DFT results

The reaction PH3(g) → PH2* + H* (dissociative adsorption; PH2 goes to the Ga atom and H to the As atom) at two bonded surface atoms (bare Ga and bare As) on clean GaAs(110) surface under −3.0% in-plane strain (1.27 nm² simulation cell) was studied in rev-vdW-DF2//r2SCAN+rVV10 (remark: not checked against measurements), where its adsorption energy before reaction (negative if bound) equals -0.63 eV and its reaction energy (from the separated reactants to the product) equals -0.31 eV.
The reaction N2H4 → NHNH2* + H* (dissociative adsorption) on clean α-quartz SiO2(0001) terminated with Si–O–Si bridges (computational cell spanning 1.44 nm^2) was studied in HSE06-D3(BJ)//r2SCAN+rVV10 with a ωB97M-V cluster correction (remark: not checked against measurements), where its adsorption energy before reaction (negative if bound) equals -0.36 eV.
Within HSE06-D3(BJ)//r2SCAN+rVV10, the etch step (*Ge)GeHCl2 + H2O(g) → *GeH + GeHCl2(OH)(g) (H2O breaking the last Ge-Ge back bond) on (111)-oriented germanium in which every top surface atom carries one H atom (lateral cell size: 1.25 nm²) (remark: not checked against measurements) is found to have an adsorption energy before reaction (negative if bound) of -0.24 eV, a reaction energy (from the separated reactants to the separated products) of 0.73 eV, a reaction energy (from the separated reactants to the adsorbed products, before desorption) of 0.37 eV and a desorption energy of the gaseous product of 0.36 eV.
The reaction GeCl4(g) → GeCl3* + Cl* (dissociative adsorption) at two neighbouring atoms of a step's edge (bare Si and bare Si) on stepped silicon (001)-(2×1) surface, nonrebonded SB edge structure, all other surface sites capped by H (4.73 nm² simulation cell) was studied in HSE06-D3(BJ)//r2SCAN+rVV10 (remark: not checked against measurements), where its adsorption energy before reaction (negative if bound) equals -0.58 eV and its reaction energy (from the separated reactants to the product) equals -3.16 eV.
Within HSE06-D3(BJ)//r2SCAN+rVV10, the reaction N-H* + Ti(C5Me5)(OMe)3 → N-Ti(C5Me5)(OMe)2* + MeOH (first ligand exchange) on (0001) surface of β-Si3N4 covered with NH2 (6.0 nm⁻²) and NH (6.0 nm⁻²) (computational cell spanning 1.50 nm^2) (remark: not checked against measurements) is found to have an adsorption energy before reaction (negative if bound) of -0.99 eV, a reaction energy (from the separated reactants to the separated products) of -0.07 eV, a reaction energy (from the separated reactants to the adsorbed products, before desorption) of -0.55 eV and a desorption energy of the gaseous product of 0.48 eV.
The reaction PH3(g) + CH3* → PH2* + CH4(g) (exchange with a surface group; the molecule's H atom bonds to the surface group's C atom, and the rest of the molecule stays on the surface) at a surface In atom on otherwise clean InAs(110) (a neighbouring As bears H, 1.57 nm² cell) was studied in r2SCAN+rVV10 (remark: not checked against measurements), where its adsorption energy before reaction (negative if bound) equals -0.76 eV, its reaction energy (from the separated reactants to the separated products) equals -0.91 eV, its reaction energy (from the separated reactants to the adsorbed products, before desorption) equals -1.15 eV and its desorption energy of the gaseous product equals 0.24 eV.
Within HSE06-D3(BJ)//r2SCAN+rVV10, the reaction O-H* + Ti(NMe2)4 → O-Ti(NMe2)3* + HNMe2 (first ligand exchange) on Si0.5Ge0.5(100):OH,H with OH bonded to each dimer Si and H to each dimer Ge, on alternate sides of the row (1.22 nm² simulation cell) (remark: not checked against measurements; one random arrangement of the alloy) is found to have an adsorption energy before reaction (negative if bound) of -1.00 eV, a reaction energy (from the separated reactants to the separated products) of -1.59 eV, a reaction energy (from the separated reactants to the adsorbed products, before desorption) of -1.78 eV and a desorption energy of the gaseous product of 0.19 eV.
The reaction SiH2Cl2(g) → SiH2Cl* + Cl* (dissociative adsorption) at the two atoms of one dimer (bare Si and bare Si) on otherwise H-passivated 3C-SiC(001)-2×1 (1.52 nm² simulation cell) was studied in RPBE//r2SCAN+rVV10 (remark: not checked against measurements), where its adsorption energy before reaction (negative if bound) equals 0.26 eV and its reaction energy (from the separated reactants to the product) equals -1.82 eV.
Within rev-vdW-DF2//r2SCAN+rVV10, the etch step *HfBr3 + HBr(g) → *HfBr3-Br + H (on 1 O), where Br is shared with Hf and Hf (HBr splitting its H-Br bond; once the site has reacted with 3 HBr) on uncovered amorphous HfO2 surface (in-plane supercell area: 1.19 nm2) (remark: not checked against measurements; one patch of a glass that a learned potential made) is found to have an adsorption energy before reaction (negative if bound) of -0.24 eV.
The reaction AsH2C(CH3)3(g) → AsHC(CH3)3* + H* (dissociative adsorption; AsHC(CH3)3 goes to the Ge atom and H to the Sn atom) at the two atoms of one dimer (bare Ge and bare Sn) on otherwise H-terminated Ge(001)-(2×1) (2.56 nm² simulation cell) was studied in RPBE//r2SCAN+rVV10 (remark: not checked against measurements), where its adsorption energy before reaction (negative if bound) equals -0.26 eV and its reaction energy (from the separated reactants to the product) equals -0.40 eV.
The etch step O3(g) → O (on 1 S) + O2 (near the surface, with no covalent bond to it) (O3 breaking its O-O bond) on monolayer MoS2 (1.40 nm² cell) was studied in rev-vdW-DF2//r2SCAN+rVV10 (remark: not checked against measurements), where its adsorption energy before reaction (negative if bound) equals -0.25 eV.
Within r2SCAN+rVV10, the reaction H2O(g) + Cl* → OH* + HCl(g) (exchange with a surface group; the molecule's H atom bonds to the surface group's Cl atom, and the rest of the molecule stays on the surface) at a surface Ga atom on GaN(11-20) slab, otherwise clean (an adjacent N capped with H, A_cell = 1.14 nm²) (remark: not checked against measurements) is found to have an adsorption energy before reaction (negative if bound) of -1.75 eV and a reaction energy (from the separated reactants to the separated products) of 0.59 eV.
The reaction O-H* + SiH3(NiPr2) → O-SiH3* + HNiPr2 (first ligand exchange) on hydroxylated monoclinic ZrO2(001), with 7.5 bridging OH per nm² (computational cell spanning 1.07 nm^2) was studied in r2SCAN+rVV10 (remark: not checked against measurements; other bonds change too), where its adsorption energy before reaction (negative if bound) equals -0.98 eV, its reaction energy (from the separated reactants to the separated products) equals -0.78 eV, its reaction energy (from the separated reactants to the adsorbed products, before desorption) equals -1.56 eV and its desorption energy of the gaseous product equals 0.78 eV.
The etch step CF3I(g) → CF3 (on 1 In) + I (on 1 P) (CF3I breaking its C-I bond) on clean InP(110) (in-plane supercell area: 1.47 nm2) was studied in RPBE//r2SCAN+rVV10 (remark: not checked against measurements), where its adsorption energy before reaction (negative if bound) equals -0.02 eV and its reaction energy (from the separated reactants to the product) equals 0.12 eV.
The etch step HF(g) → F (on 3 Ti) + H (on 3 Ti) (HF breaking its H-F bond) on bare TiN(111), ending in Ti (0.93 nm² cell) was studied in rev-vdW-DF2//r2SCAN+rVV10 (remark: not checked against measurements; its electronic state is in doubt; r2SCAN+rVV10's magnetism here may be an artefact), where its adsorption energy before reaction (negative if bound) equals -0.47 eV and its reaction energy (from the separated reactants to the product) equals -3.62 eV.
Within rev-vdW-DF2//r2SCAN+rVV10, the reaction NH2N(CH3)2(g) → NH2* + N(CH3)2* (dissociative adsorption; NH2 goes to the N atom and N(CH3)2 to the Al atom) at two top atoms that face each other across a trough (bare Al and bare N) on clean AlN(10-10) (1.23 nm² cell) (remark: not checked against measurements) is found to have an adsorption energy before reaction (negative if bound) of -2.66 eV and a reaction energy (from the separated reactants to the product) of -1.03 eV.